Simulation summary

- zinc-blende boron monophosphide (F-43m), hydrogen interstitial, -1 charge state, 1 × 10²⁰ defects per cm³, excluding phonon scattering by free carriers: r2SCAN + T-matrix and Boltzmann transport (remark: this method missed its lab check on dopants that give free carriers) lattice thermal conductivity at 300 K (free paths limited by boundaries to 20 nm) 28.9 W/(m K), lattice thermal conductivity at 300 K (free paths limited by boundaries to 100 nm) 71.0 W/(m K), lattice thermal conductivity at 300 K (free paths limited by boundaries to 1000 nm) 152 W/(m K)
- ZnInGaO4 (R3m), Sn on In's site, ordered model, charge +1, no free-carrier scattering, 1e20 defects/cm³: r2SCAN + T-matrix and Boltzmann transport (remark: this method missed its lab check on dopants that give free carriers; the defect's scattering is probably a little low; the real, disordered material conducts heat much less well) lattice thermal conductivity at 300 K (perpendicular to c) 26.5 W/(m K), lattice thermal conductivity at 300 K (along c) 19.3 W/(m K)
- 4H-carborundum, yttrium at the silicon position, 4H, Si(k) site, q = -1, free-carrier scattering neglected, directionally averaged: PBEsol (partly with r2SCAN force constants) + T-matrix and Boltzmann transport (remark: the same calculation in r2SCAN missed its lab check on dopants that give free carriers; the defect's scattering is probably a little low; rough, as it's largely extrapolated to long waves; from a small supercell, whose images affect the defect strongly) lattice thermal conductivity at 300 K (1e21 defects/cm³) 51.4 W/(m K)
- wurtzite aluminium nitride, tin at the aluminum position, -1 charge state, 1 × 10²⁰ defects per cm³, excluding phonon scattering by free carriers: PBEsol (partly with r2SCAN force constants) + T-matrix and Boltzmann transport (remark: the same calculation in r2SCAN missed its lab check on dopants that give free carriers; the defect's scattering is probably a little low) lattice thermal conductivity at 300 K (perpendicular to c) 85.0 W/(m K), lattice thermal conductivity at 300 K (along c) 90.8 W/(m K)
- carbon (Fd-3m), substitutional nickel impurity, defect density 1e20 cm-3, -1 charge state, 3 unpaired spins, electron-phonon scattering not included: r2SCAN + T-matrix and Boltzmann transport (remark: this method missed its lab check on dopants that give free carriers; leaves out scattering by the defect's spin or reorientation) lattice thermal conductivity at 300 K (free paths limited by boundaries to 20 nm) 63.1 W/(m K), lattice thermal conductivity at 300 K (free paths limited by boundaries to 100 nm) 171 W/(m K), lattice thermal conductivity at 300 K (free paths limited by boundaries to 1000 nm) 329 W/(m K)
- BN (F-43m), interstitial Si, neutral: r2SCAN + T-matrix and Boltzmann transport (remark: this method missed its lab check) lattice thermal conductivity at 300 K (1e17 defects/cm³) 810 W/(m K), lattice thermal conductivity at 300 K (1e18 defects/cm³) 775 W/(m K), lattice thermal conductivity at 300 K (1e19 defects/cm³) 577 W/(m K), lattice thermal conductivity at 300 K (1e20 defects/cm³) 234 W/(m K)
- rutile tin(IV) oxide, tantalum at the tin position, direction-averaged, defect charge +1, carrier-phonon scattering not included: PBEsol (partly with r2SCAN force constants) + T-matrix and Boltzmann transport (remark: the same calculation in r2SCAN missed its lab check on dopants that give free carriers; the defect's scattering is probably a little low) lattice thermal conductivity at 300 K (1e17 defects/cm³) 38.4 W/(m K), lattice thermal conductivity at 300 K (1e18 defects/cm³) 38.2 W/(m K), lattice thermal conductivity at 300 K (1e19 defects/cm³) 37.1 W/(m K), lattice thermal conductivity at 300 K (1e20 defects/cm³) 30.5 W/(m K), lattice thermal conductivity at 300 K (1e21 defects/cm³) 16.4 W/(m K)
- c-boron monoarsenide, germanium at the boron position, +1 charge state, 1 × 10²⁰ defects per cm³, excluding phonon scattering by free carriers: r2SCAN + T-matrix and Boltzmann transport (remark: this method missed its lab check on dopants that give free carriers) lattice thermal conductivity at 300 K (with only the defect's mass change) 232 W/(m K), lattice thermal conductivity at 300 K (with only the defect's force-constant change) 295 W/(m K)
- c-diindium trioxide, carbon at the oxygen position, q = +4, C relaxed off-site to a vacancy–interstitial-like geometry, no electron–phonon scattering, defect density 1e20 cm⁻³: PBEsol (partly with r2SCAN force constants) + T-matrix and Boltzmann transport (remark: the same calculation in r2SCAN missed its lab check on dopants that give free carriers; the defect's scattering is probably a little low; the change in the bonds probably reaches beyond the atoms calculated; rough, as an atom is too loosely held to be harmonic) lattice thermal conductivity at 300 K (free paths limited by boundaries to 20 nm) 2.78 W/(m K), lattice thermal conductivity at 300 K (free paths limited by boundaries to 100 nm) 4.05 W/(m K), lattice thermal conductivity at 300 K (free paths limited by boundaries to 1000 nm) 6.35 W/(m K)
- α-gallium sesquioxide, carbon at the gallium position, charge state +1, off-center C, free-carrier scattering neglected, defect concentration 1×10²⁰ cm⁻³, directionally averaged: HSE06 (partly with r2SCAN force constants) + T-matrix and Boltzmann transport (remark: the same calculation in r2SCAN missed its lab check on dopants that give free carriers; the defect's scattering is probably a little low) lattice thermal conductivity at 300 K (with only the defect's force-constant change) 11.7 W/(m K)
- α-aluminum(III) oxide, rhodium at the aluminum position, N_defect = 1E+20 cm-3, zero defect charge: r2SCAN + T-matrix and Boltzmann transport (remark: this method missed its lab check) lattice thermal conductivity at 300 K (perpendicular to c) 31.1 W/(m K), lattice thermal conductivity at 300 K (along c) 31.9 W/(m K)
- diamond cubic Si (Fd-3m), interstitial Cu, charge +1, no free-carrier scattering, 1e20 defects/cm³: PBEsol (partly with r2SCAN force constants) + T-matrix and Boltzmann transport (remark: the same calculation in r2SCAN missed its lab check on dopants that give free carriers) lattice thermal conductivity at 300 K (with only the defect's force-constant change, as if it had no mass) 99.7 W/(m K)
- wurtzite GaN (P63mc), averaged over directions: r2SCAN + Boltzmann transport (3- and 4-phonon and isotope scattering) (remark: only informally compared with measurements) lattice thermal conductivity at 300 K (free paths limited by boundaries to 20 nm) 21.3 W/(m K), lattice thermal conductivity at 300 K (free paths limited by boundaries to 100 nm) 61.5 W/(m K), lattice thermal conductivity at 300 K (free paths limited by boundaries to 1000 nm) 148 W/(m K)
- zinc-blende Ge0.5Si0.5, phosphorus at the germanium position, ordered cell, defect charge +1, defect density 1e20 cm⁻³, scattering by free carriers not included: r2SCAN + T-matrix and Boltzmann transport (remark: this method missed its lab check on dopants that give free carriers; the real, disordered material conducts heat much less well) lattice thermal conductivity at 300 K (free paths limited by boundaries to 20 nm) 8.79 W/(m K), lattice thermal conductivity at 300 K (free paths limited by boundaries to 100 nm) 21.1 W/(m K), lattice thermal conductivity at 300 K (free paths limited by boundaries to 1000 nm) 48.7 W/(m K)
- zinc-blende aluminum monophosphide (F-43m), cobalt at the aluminum position, -1 charge state with 3 unpaired e⁻, excluding scattering by free carriers: HSE06 (partly with r2SCAN force constants) + T-matrix and Boltzmann transport (remark: the same calculation in r2SCAN missed its lab check on dopants that give free carriers; the defect's scattering is probably a little low; leaves out scattering by the defect's spin or reorientation) lattice thermal conductivity at 300 K (1e17 defects/cm³) 105 W/(m K), lattice thermal conductivity at 300 K (1e18 defects/cm³) 104 W/(m K), lattice thermal conductivity at 300 K (1e19 defects/cm³) 96.9 W/(m K), lattice thermal conductivity at 300 K (1e20 defects/cm³) 64.4 W/(m K), lattice thermal conductivity at 300 K (1e21 defects/cm³) 26.2 W/(m K)
- β-trisilicon tetranitride, platinum at the silicon position, charge state -4, off-center Pt, free-carrier scattering neglected, defect concentration 1×10²⁰ cm⁻³, directionally averaged: HSE06 (partly with r2SCAN force constants) + T-matrix and Boltzmann transport (remark: the same calculation in r2SCAN missed its lab check on dopants that give free carriers; the defect's scattering is probably a little low; this method makes the pure crystal's conductivity far too high) lattice thermal conductivity at 300 K (with only the defect's force-constant change) 79.2 W/(m K)